Computed values

| Formula | Space group | Case | experiment | Theory | Remark | Result |
|---|---|---|---|---|---|---|
| InBN2 | P3m1, no. 156 | - | - | PET-OMat-S (machine-learned potential) | - | volume 10.7 Å³/atom |
| MoAg | Cmmm, no. 65 | (001) biaxial strain, ε = -1.6% | - | PBEsol | - | volume 15.5 Å³/atom |
| TaW | P2/m, no. 10 | - | - | r2SCAN | doubtful: it includes the strain energy of another functional's geometry | formation energy -0.04 eV/atom |
| orthorhombic SrZrO3 | Pnma, no. 62 | uniaxially strained by -3% along [010] | - | LDA | - | electron effective mass 0.64 m_e |
| Ba2TiSnO6 | Pmm2, no. 25 | - | - | PET-MAD-S 1.6+D3(BJ) (machine-learned potential) | - | volume 13.4 Å³/atom |
| Mg3ZnS4 | Pm-3m, no. 221 | - | - | PBE | doubtful: the gap is so narrow that the bands may be crossed or inverted | calculated smallest direct gap 0.407 eV |
| GaN | P-6m2 | - | GaN (P63mc): shear modulus = 118 GPa; GaN (wurtzite, P63mc): Young's modulus = 287 GPa | LDA | - | shear modulus (Hill average) 48.26 GPa; Young's modulus (Hill average) 125.5 GPa; elastic constant C11 442.1 GPa; elastic constant C12 256.0 GPa; elastic constant C13 28.30 GPa |
| NbTi3C4 | Pmmm, no. 47 | (001) biaxial strain, ε = +1.2% | - | r²SCAN+rVV10 | doubtful: the k-mesh, or the interpolation on it, may be too coarse | density of states within about 0.2 eV of the Fermi level 0.225 states/eV per atom |
| Ge2SbAsTe5 | P3m1 | -0.75% biaxial strain in the (0001) plane | - | rev-vdW-DF2 | - | strain normal to the (0001) plane 0.757 % |
| Cs2AuMnCl6 | P-3m1, no. 164 | at 4 gigapascals | - | RPBE | - | density of states within about 0.2 eV of the Fermi level 0.365 states/eV per atom; spin polarisation near the Fermi level 84.03 %; largest spin moment on one atom 4.066 μB |
| Pb2ZrTiO6 | R3m, no. 160 | - | - | PBE+U | doubtful: it includes the strain energy of another functional's geometry | energy relative to the Pmm2 structure -7.84 meV/atom |
| RuNiGe4 | R-3m, no. 166 | (10-10) biaxial strain, ε = +2% | - | PBEsol | - | density of states within about 0.2 eV of the Fermi level 0.495 states/eV per atom; energy relative to the unstrained cell 5.293 meV/atom; mean in-plane stress, positive in tension 2.685 GPa |